Simulation summary

BNTi₂ [Cmcm], -1.5% [010] uniaxial strain / PET-OMat-S (machine-learned potential) / energy relative to the unstrained cell 2.559 meV/atom / uniaxial stress, positive in tension -5.397 GPa
keatite (SiO2) [P43212], -3% uniaxial strain along [110] / DFT (PBEsol) / energy relative to the unstrained cell 2.676 meV/atom / uniaxial stress, positive in tension -1.884 GPa